Calculated properties

Mo(N(CH3)2)4 adsorbed on Mo(321) precovered with 16.2 B per nm² (1.67 nm² cell) was studied in rev-vdW-DF2 (remark: includes a transfer of charge that depends on the cell, and is probably overstated), where its longest Mo-N bond length in the adsorbate equals 1.95 angstrom, its longest C-N bond length in the adsorbate equals 1.47 angstrom and its d(C–H) in the adsorbate equals 1.15 angstrom.